DFT results

clean Ru(0001) compared with amorphous SiO2 with an OH density of 4.1 nm⁻², initial uptake of RuO4 after the inhibitor iodoethane (100 Pa; a full layer wherever it stays), precursor at 10 Pa | transition-state theory on rev-vdW-DF2//r2SCAN+rVV10 (no better than guessing on published processes) (remark: this method missed its lab check on sticking probabilities; first steps on ideal surfaces, not a film's selectivity; one patch of a glass that a learned potential made; the limits are for a further step that takes 1 s or no time; the slab has a lower form; this approach missed its lab check on selectivity; uptake on Ru(0001) may be too high) | lower limit of log10 r_uptake(Ru(0001)) − log10 r_uptake(SiO2) at 150 °C 12.2 | lower limit of log10 r_uptake(Ru(0001)) − log10 r_uptake(SiO2) at 250 °C 10.7 | lower limit of log10 r_uptake(Ru(0001)) − log10 r_uptake(SiO2) at 350 °C 9.6 | upper bound for the uptake rate on Ru(0001) relative to that on SiO2, as log10, at 150 °C 24.7 | upper bound for the uptake rate on Ru(0001) relative to that on SiO2, as log10, at 250 °C 23.1 | upper bound for the uptake rate on Ru(0001) relative to that on SiO2, as log10, at 350 °C 21.9